Simulation summary

crystal, system, method, remark, result
α-Si3N4, "Pt substituting for Si, Wyckoff 6c, CN = 4 (N), d_avg = 1.74 Å", r2SCAN with HSE06 band edges, -, most positive stable charge state 2 e; lowest thermodynamically stable charge state -4 e
"Ge–Ge bond-breaking reaction between HF2⁻ and Ge(SiH3)2(OH)-GeH3, a cluster model for SiGe, in water", "direct reaction in 1 M etchant without forming an adduct, 3 extra explicit solvent waters", PBE0-D3(BJ)/SMD//B3LYP-D4, this method missed its lab check; ωB97M-V's barriers for Ge and SiGe are far above those from measured etch rates, Gibbs free energy of activation ΔG‡ at 25 °C for the greatest climb from the reactants or any previously reached minimum 143.1 kJ/mol; common logarithm of the transition-state theory (TST) rate per bond per second in 1 molar etchant at 25 °C -12.3
"freestanding (100)-oriented film of GeO2 in the α-PbO2 structure (Pbcn, 5 cation layers thick)", "orientation given in the axes of a 4.3 × 5.3 × 4.8 Å cell, both faces clean", one-shot HSE06 on r2SCAN+rVV10 orbitals and geometries, not checked against measurements, surface energy γ (mean of both faces) 1.64 J/m²; total energy minus that of the bulk rutile (P42/mnm) phase 636.1 meV per cation; bulk energy of the corresponding polymorph with respect to rutile (P42/mnm) 115 meV per cation
amorphous InGaZnO_x (In/Ga/Zn molar ratio 1/2/1), "O atom (bonded to 1 In and 2 Ga; to 2 In and 2 Ga without the defect; 2.70 Å from the defect) at interstitial H (charge -1; as a hydroxyl; nearest metals Ga at 2.3 Å, In at 2.5 Å, Ga at 2.6 Å, In at 2.8 Å and Ga at 2.9 Å)", r2SCAN meta-GGA, "not checked against measurements; a learned potential made the glass; it may ionize in a larger cell; metals trap two of the electrons, and in HSE06 such forms are almost never as stable as charge +1; includes a lasting rearrangement of the glass; without the cell's charged background, about 0.2 eV higher per unit of positive charge; with the core hole its sign may differ", "O 1s binding energy shift without final-state effects, relative to the O average in the defect-free film 0.07 eV; ΔEB(O 1s, initial state) with respect to the same site in the defect-free cell -0.60 eV"
bare α-Al2O3(0001), "etch step *OH + *OH → *O + H2O(g) (H2O forming from OH and a neighbouring OH; once the site has reacted with 2 HCl), 1.37 nm² cell", rev-vdW-DF2//r2SCAN+rVV10, not checked against measurements; the initial surface may have a lower form, "reaction energy to the separated products 2.53 eV; ΔE to the adsorbed final state, prior to desorption 1.35 eV"
polar Pca2₁ phase of ZrO2 with 9.38 cat.% Be and compensating vacancies on 4.69% of O sites, "0 GPa, Zr29Be3O61 quasirandom supercell, single configuration, single domain, 1-axis on the long axis, 3-axis on the polarization vector as defined from cubic fluorite", DFT-LDA, not checked against measurements; the polar phase is strongly distorted; a more distorted form of the stress-free polar phase is lower, stiffness coefficient C44 65 GPa; stiffness coefficient C55 65 GPa; stiffness coefficient C66 83 GPa
bare silicon (001) surface with a 2×1 reconstruction, "band of the umbrella of SiH3 bonded to Si (one mode per cell) at the reacting site after the step SiH4(g) → SiH3* + H* (at the two atoms of one dimer (bare Si and bare Si)), simulation cell of 2.4 nm²", DFT (PBEsol), "not checked against measurements; the product may have lower forms; rough, from few k-points", per-cell infrared absorption intensity summed over x and y in the surface plane 170 km/mol
free-standing (-111) slab of monoclinic (P21/c) ZrO2 with 5 cation layers, after adsorption of 5 H2O per 44 Å² on each of the two surfaces, PBEsol on r2SCAN+rVV10 geometries, not checked against measurements; some molecules are loosely bound and turn easily; sensitive to the arrangement of H, magnitude of the vacuum-level offset between the two faces 0.00 eV
bare Mo(110) vs. a-TiO2 (4.1 OH/nm²), "initial uptake of MoO2Cl2 after the inhibitor ethanol (100 Pa; a layer with a one-molecule gap in each cell wherever it stays), precursor pressure of 10 Pa", transition-state theory on rev-vdW-DF2//r2SCAN+rVV10 (no better than guessing on published processes), "this method missed its lab check on sticking probabilities; first steps on ideal surfaces, not a film's selectivity; one patch of a glass that a learned potential made; the limits are for a further step that takes 1 s or no time; this approach missed its lab check on selectivity; uptake on Mo(110) is rough", "lower estimate of log10 of the relative uptake rate, Mo(110) vs. TiO2, at T = 250 °C 0.0; upper limit of log10(R_Mo(110)/R_TiO2) for uptake at 250 °C 5.2"
CH2CO* dissociation to CH2C* + O* at the (111) surface of rhodium, -, rev-vdW-DF2, this method missed its lab check, activation barrier relative to the adsorbed reactant 1.32 eV; ETS relative to the gas-phase reactant -0.46 eV
"EtSH adsorbed on TiN(111), with a full layer of O in the places of the next N", 1.08 intact molecules per nm², r2SCAN+rVV10, an idealized termination, shortest S_ads–Ti_surf bond distance 2.69 Å
monoclinic (P21/c) ZrO2 with Pb on 6.25% of the cation sites and compensating vacancies on 3.12% of the O sites, "stress-free, one quasi-random Zr30Pb2O62 cell", HSE06 hybrid DFT, -, "εr^S (static, mean) 21.7; minimum principal value of the static relative permittivity tensor at fixed strain 18.7; intermediate principal static dielectric constant (strain-clamped) 21.6; highest principal static relative permittivity at constant strain 24.7"